Computed values

Crystal; Space group; System; Method; Surface energy γ [J/m^2]
orthorhombic indium molybdate; -; (100)-oriented surface; r2SCAN; 0.4
GaZr4N2; P63/mmc, No. 194; (10-13)-oriented surface; PBEsol; 1.9
CaPd5Ge2; I4/mmm; (001) surface; r2SCAN; 0.9
TaHfSi; Fmmm, No. 69; (311)-oriented surface; r2SCAN; 2.5
chalcopyrite cadmium tin arsenide; -; (101)-oriented surface; r2SCAN+rVV10; 0.7
wolframite-type manganese molybdate; P2/c, No. 13; (010)-oriented surface; r2SCAN+U; 0.5
GaCo3Fe2; P-3m1, No. 164; (0001)-oriented surface; r2SCAN; 2.6
Al15InCu16Se16S16; C2, No. 5; (10-1)-oriented surface; r2SCAN; 0.9